formula & symmetry & theory & heat capacity per unit mass at constant volume and 298 K [J/(g K)] \\
\hline
monoclinic NiO$_6$P$_2$ & C2/c, no. 15 & r2SCAN+U & 0.652 \\